Calculated properties

According to PBEsol, Mo3Ti3C2O4 in P-3m1 has a cell volume per atom of 10.1 Å³/atom.